Task: estimate the r²SCAN molecular dynamics result for one impact of a neutral 50 eV Ar atom on α-quartz SiO2(0001) bearing 9.7 nm⁻² geminal silanols, OH-to-Cl exchanged at 6.3 nm⁻² (along the surface normal, aiming point 0.1 Å from the uppermost Si atom, trajectory missing Cl 2.7 Å above the top by 1.97 Å and H 1.7 Å above the top by 1.32 Å, 0 K slab) (remark: not checked against measurements; the total energy wasn't well conserved; one trajectory, not a mean).
Answer: kinetic energy of the reflected argon atom 0.38 eV, ratio of outgoing to incoming kinetic energy for scattered argon 0.8 %, kinetic energy of the HCl (loose before the impact) ejected from the front 2.01 eV and rotational and vibrational kinetic energy of the HCl (loose before the impact) ejected from the front (as it comes clear) 0.09 eV